Crystal & Symmetry & System & Method & Result & observed \\
\hline
rhombohedral perovskite LaGaO$_{3}$ & - & - & DFT-r2SCAN & density 7.23 g/cm^3; energy relative to competing phases -15 meV atom⁻¹; cohesive energy of the solid 6.02 eV per atom & LaGaO3 (perovskite, Pnma): density = 7.208 g/cm³ (from unit-cell volume) \\
WO$_{3}$ & R3 & - & DFT-r2SCAN & density 5.67 g/cm^3; energy relative to competing phases 30 meV atom⁻¹; cohesive energy of the solid 6.41 eV per atom & WO3 (P21/c): density = 7.16 g/cm³ (crystalline, approximate), cohesive energy = 2439.8 kJ/mol, or 6.3217 eV per atom (enthalpy of atomisation at 298.15 K) \\
NiF$_{2}$ & R$\bar{3}$m & - & r2SCAN+U & density 4.58 g/cm^3; energy relative to competing phases 94 meV atom⁻¹ & NiF2 (P42/mnm): density = 4.72 g/cm³ (pycnometry in benzene) \\
Zr$_{3}$Tc$_{3}$Si$_{2}$B & P$\bar{6}$2m & - & DFT-r2SCAN & density 7.69 g/cm^3; cohesive energy of the solid 6.52 eV per atom; electronic DOS g(E$_{F}$) 0.555 per eV per atom & - \\
YCuSn & P63mc & - & DFT-r2SCAN & density 6.98 g/cm^3; cohesive energy of the solid 4.43 eV per atom; electronic DOS g(E$_{F}$) 0.12 per eV per atom & - \\
K$_{2}$Cu$_{2}$SnTe$_{4}$ & Fmm2 & - & r2SCAN+rVV10 & density 5.33 g/cm^3; energy relative to competing phases 21 meV atom⁻¹; cohesive energy of the solid 3.18 eV per atom & - \\
Sc$_{2}$Ir$_{3}$AuZn$_{2}$ & P4/mmm & nonmagnetic calculation & DFT-r2SCAN & density 13.30 g/cm^3; cohesive energy of the solid 5.17 eV per atom; electronic DOS g(E$_{F}$) 0.219 per eV per atom & - \\
CaBiI$_{2}$ & R$\bar{3}$m & - & rev-vdW-DF2 & density 5.23 g/cm^3; energy relative to competing phases 38 meV atom⁻¹ & - \\
NbS$_{2}$Br$_{2}$ & P$\bar{1}$ & - & r2SCAN+rVV10 & density 4.30 g/cm^3; energy relative to competing phases -52 meV atom⁻¹; cohesive energy of the solid 4.19 eV per atom & - \\
Li$_{2}$InPb & Fm$\bar{3}$m & - & DFT-r2SCAN & density 6.75 g/cm^3; energy relative to competing phases 23 meV atom⁻¹; cohesive energy of the solid 2.42 eV per atom; electronic DOS g(E$_{F}$) 0.26 per eV per atom & - \\
TiCoNiBe$_{3}$ & P$\bar{6}$m2 & - & DFT-r2SCAN & density 5.20 g/cm^3; energy relative to competing phases 66 meV atom⁻¹; cohesive energy of the solid 4.56 eV per atom; electronic DOS g(E$_{F}$) 0.50 per eV per atom & - \\
tetragonal CuNa$_3$OTe & I4mm & - & DFT-r2SCAN & density 3.21 g/cm^3; energy relative to competing phases 118 meV atom⁻¹; cohesive energy of the solid 3.04 eV per atom & - \\